First-principles data

r2SCAN ΔSCF on r2SCAN+rVV10 geometries gives a surface Zn atom (bonded to O and 2 F, and to 2 F of the adsorbate; 2.7 Å below the adsorbate-free surface's top heavy atom) beside reacted NF3 (split into NO (with O from the slab, with no bond to the surface) and 3 × F (on Zn)) on wurtzite ZnO(10$\bar{1}$0) face after fluorination to 11.9 F atoms per nm² (coverage 0.75 × 10¹⁴ cm⁻²) (remark: its lab check passed, but had no case like this; the surface is metastable, as it has a lower form; other products may be lower) a ΔBE(Zn 2p3/2) vs. the substrate peak of 0.86 eV, an initial-state contribution to the substrate-referenced zinc 2p3/2 binding-energy shift of 0.09 eV and a final-state contribution to the Zn 2p3/2 core-level shift relative to the substrate peak of 0.77 eV.